Simulation summary

1. Ca2Ru2O7 [I41/amd, no. 141], Gd replacing Ca, 1 in every 8 substituted: DFT-r2SCAN (remark: doubtful: the cell isn't fully relaxed) N(E) within ~0.4 eV of E_F 0.220 states/eV per atom, spin polarization ratio near the Fermi energy -26.45 %, net spin magnetic moment per cell 12.21 Bohr magnetons, largest single-site spin moment (m_max) 6.889 Bohr magnetons
2. V6WGe [Amm2, no. 38], neutral Ge-on-vanadium antisite defect (site 1 of 4), calculated in a cell of 32 atoms: BEEF-vdW N(E) within ~0.4 eV of E_F 0.870 states/eV per atom
3. W3Cr2N5 [P-6m2, no. 187]: DFT-r2SCAN N(E) within ~0.4 eV of E_F 0.688 states/eV per atom
4. Ru2CoCu2Al5 [P4mm], neutral Co-on-Cu antisite (next to 8 Al, 5 Cu and 1 Ru), 40-atom cell: r²SCAN+rVV10 N(E) within ~0.4 eV of E_F 0.424 states/eV per atom, spin polarization ratio near the Fermi energy -7.16 %
5. RuZn6 [Fm-3m, no. 225], In replacing Zn, 1 in every 24 substituted: HSEsol N(E) within ~0.4 eV of E_F 0.299 states/eV per atom
6. TiRuRhAl [F-43m, no. 216]: mBEEF N(E) within ~0.4 eV of E_F 0.101 states/eV per atom
7. Mn2Zn5Ga [Pbam, no. 55]: r²SCAN+rVV10 N(E) within ~0.4 eV of E_F 0.379 states/eV per atom, spin polarization ratio near the Fermi energy -33.67 %, largest single-site spin moment (m_max) 3.489 Bohr magnetons
8. Sr2Ag3AlSn4 [P-4m2, no. 115], neutral Ag-on-Sn antisite defect (site 1 of 3), calculated in a cell of 30 atoms: r²SCAN+D3(BJ)-ATM N(E) within ~0.4 eV of E_F 0.278 states/eV per atom
9. Ca2Cu2Sn [C2/c, no. 15]: DFT-HSE06 N(E) within ~0.4 eV of E_F 0.261 states/eV per atom
10. Hf2FeIr [P4/mmm, no. 123], Ru replacing Fe, 1 in every 8 substituted: DFT-PBEsol N(E) within ~0.4 eV of E_F 0.604 states/eV per atom, spin polarization ratio near the Fermi energy 32.71 %, net spin magnetic moment per cell 5.503 Bohr magnetons, largest single-site spin moment (m_max) 1.164 Bohr magnetons
11. L12 TiPt3 [Pm-3m, no. 221], In replacing Pt, doped with 16.7% indium: DFT (LDA) (remark: doubtful: the average over energy may be far from the value at the Fermi level itself, and can even change the other way) N(E) within ~0.4 eV of E_F 1.048 states/eV per atom
12. ScTa2VRu4 [P4/mmm, no. 123]: DFT-PBEsol N(E) within ~0.4 eV of E_F 1.009 states/eV per atom, spin polarization ratio near the Fermi energy 25.15 %, largest single-site spin moment (m_max) 0.753 Bohr magnetons, excess enthalpy over a mechanical mixture of P4/mmm ScV3Ru4 and P4/mmm ScTa3Ru4 1.771 meV per atom
13. Y2NiAl4Si2 [C2/m], Pd substituting for Ni, 1 in 4: SG4 N(E) within ~0.4 eV of E_F 0.340 states/eV per atom
14. TiAl3-type Pd3In [I4/mmm, no. 139], Y replacing In, doped with 20% yttrium: LDA (VWN) N(E) within ~0.4 eV of E_F 0.515 states/eV per atom
15. Nb2W3MoC6 [Pmm2, no. 25], neutral W vacancy (site 3 of 3), calculated in a cell of 48 atoms: DFT-PBEsol N(E) within ~0.4 eV of E_F 0.440 states/eV per atom
16. VMo2CrN4 [P3m1, no. 156], neutral vanadium-on-Mo antisite defect (site 1 of 2), calculated in a cell of 32 atoms: DFT-PBEsol N(E) within ~0.4 eV of E_F 0.413 states/eV per atom, net spin magnetic moment per cell 0.034 Bohr magnetons
17. CaRu2P2 [I4/mmm, no. 139]: DFT-r2SCAN N(E) within ~0.4 eV of E_F 0.282 states/eV per atom
18. TaW5 [C2/m]: DFT-r2SCAN N(E) within ~0.4 eV of E_F 0.380 states/eV per atom
19. Co2AgCu2 [R3m, no. 160], Al replacing Cu (next to 6 Co and 6 Cu), 1 in every 14 substituted: DFT-r2SCAN N(E) within ~0.4 eV of E_F 0.551 states/eV per atom, spin polarization ratio near the Fermi energy -50.08 %, largest single-site spin moment (m_max) 2.010 Bohr magnetons
20. Ca2Pd3AgSb4 [P-4m2, no. 115], neutral Ca-on-Pd antisite defect (5-fold site), calculated in a cell of 30 atoms: DFT (LDA) N(E) within ~0.4 eV of E_F 0.417 states/eV per atom
21. Hf5ZrC3N3 [Amm2]: DFT-PBEsol N(E) within ~0.4 eV of E_F 0.222 states/eV per atom
22. ZrPd5Ga [P4/mmm], neutral Zr vacancy, 28-atom cell: optPBE-vdW N(E) within ~0.4 eV of E_F 0.514 states/eV per atom
23. RuCo3CuAl3 [P4mm, no. 99], Ga replacing Al (next to 8 Al, 4 Co, 1 Cu and 1 Ru), 1 in every 12 substituted: SCAN+rVV10 N(E) within ~0.4 eV of E_F 0.554 states/eV per atom, spin polarization ratio near the Fermi energy -36.82 %, net spin magnetic moment per cell 17.22 Bohr magnetons, largest single-site spin moment (m_max) 1.917 Bohr magnetons
24. BaSrAl4 [F-43m, no. 216], neutral Ba vacancy, calculated in a cell of 24 atoms: LAK N(E) within ~0.4 eV of E_F 0.498 states/eV per atom